DFT results

Task: estimate the DFT-PBEsol result for RuCuAl₄ (R3̄m).
Answer: resistivity ρ at 300 K 15.5 uOhm cm

Task: estimate the DFT-r2SCAN result for CoCuAl4 (R-3m) (on the lattice of PtCuAl4).
Answer: resistivity ρ at 300 K 12.1 uOhm cm

Q: What does DFT-r2SCAN give for WSn2 (I4/mcm)?
A: The resistivity ρ at 300 K is 21.0 uOhm cm.

Q: What does DFT-PBEsol give for TaPt₃ (Pm3̄m) (in the unit cell of TaRu₃)?
A: The resistivity ρ at 300 K is 39.5 uOhm cm.

Task: estimate the DFT-PBEsol result for WVC₂ (P6̄).
Answer: resistivity ρ at 300 K 43.7 uOhm cm

Task: estimate the DFT-PBEsol result for Hf₄AlC₂Te (P6̄m2).
Answer: resistivity ρ at 300 K 17.1 uOhm cm

Q: What does DFT-PBEsol give for ScZr₃N₄ (Pm3̄m)?
A: The resistivity ρ at 300 K is 10.8 uOhm cm.

Q: What does DFT-PBEsol give for ordered Zr₀.₅Hf₀.₅Ir₃ (P4/mmm)?
A: The resistivity ρ at 300 K is 11.0 uOhm cm.

Q: What does DFT-PBEsol give for CaRhZn (Imma)?
A: The resistivity ρ at 300 K is 24.5 uOhm cm.

Task: estimate the DFT-PBEsol result for CoNiSn₂ (P3̄m1).
Answer: resistivity ρ at 300 K 8.9 uOhm cm

Task: estimate the DFT-PBEsol result for Mo₄GaGe (P4/mmm).
Answer: resistivity ρ at 300 K 42.9 uOhm cm

Task: estimate the DFT-r2SCAN result for MoNiSi₂ (P4/nmm) (remark: doubtful).
Answer: resistivity ρ at 300 K 36.8 uOhm cm

Task: estimate the DFT-r2SCAN result for TiPtNi₂ (Cmcm).
Answer: resistivity ρ at 300 K 25.1 uOhm cm

Task: estimate the DFT-PBEsol result for Hf3ZrV2N6 (P-6m2) (on the lattice of Hf3ZrNb2N6).
Answer: resistivity ρ at 300 K 114.2 uOhm cm

Task: estimate the DFT-r2SCAN result for SrAuSi (I-4m2).
Answer: resistivity ρ at 300 K 103.9 uOhm cm

Task: estimate the DFT-PBEsol result for Mg₃Ga (Pm3̄m).
Answer: resistivity ρ at 300 K 7.5 uOhm cm